Computed values

Calculations on orthorhombic IrCoSi$_{2}$ in No. 31 with a learned potential, on a structure that the potential relaxed and DFT didn't yield a MLIP-relaxed volume (no DFT relaxation) of 12.74 Å³ per atom, a MLIP formation energy (MLIP-relaxed structure, no DFT relaxation) of -0.569 eV atom⁻¹ and a ΔE$_{MLIP}$ vs. competing phases (MLIP-relaxed, not DFT-relaxed) of 47 meV atom⁻¹.
Calculations on rhombohedral In$_{2}$TeSe$_{2}$ in No. 166 with HSE06+D3 yield a ρ of 6.66 g cm⁻³ and a signed distance to the hull of all other phases (positive above) of 28 meV atom⁻¹.
Calculations on a (02-21) slab of trigonal SnGe$_{2}$ in No. 164 with DFT (r2SCAN) yield a work function Φ of 4.22 eV.
With DFT (r2SCAN), we obtain for trigonal Al$_{3}$YS$_{6}$ in No. 163 an enthalpy of formation of -1.52 eV atom⁻¹.
Calculations on orthorhombic Sc$_{2}$S$_{3}$ in No. 70 with r2SCAN+rVV10 yield an elastic shear modulus of 43 GPa and an elastic modulus of 106 GPa.
With hybrid DFT (HSE06), we obtain for monoclinic ordered CuIn$_{0.4}$Al$_{0.6}$O$_{2}$ in No. 12 a magnetic moment per atom of 0.00 Bohr magnetons per atom.
With r2SCAN+rVV10, we obtain for NaLa2CoZnB in P4/nmm a largest site-resolved magnetic moment of 0.06 Bohr magnetons, a spontaneous magnetization of 0.01 T and a magnitude of the spin polarisation of the Fermi-level density of states of 0.00 %.
With DD-RSH-CAM with spin-orbit coupling, we obtain for hexagonal AlTe in No. 194 a calculated E$_{g}$ of 1.63 eV.
Calculations on monoclinic Ca$_{2}$Li$_{3}$PN$_{4}$ in No. 4 with DFT (r2SCAN) yield an ε$_{elec}$ from r2SCAN of 4.55.
Calculations on orthorhombic B$_{3}$ON$_{2}$F in No. 62 with r2SCAN+rVV10 yield a bulk modulus of 62 GPa.
With HSEsol, we obtain for monoclinic Sn$_{2}$Cu$_{3}$NaO$_{6}$ in No. 12 an enthalpy of formation of -1.32 eV atom⁻¹.
With DFT (r2SCAN), we obtain for a (111) slab of tetragonal ordered MgIn$_{0.25}$Ga$_{1.75}$Te$_{4}$ in No. 81 (remark: may be polar) a surface energy of 0.40 J m-2.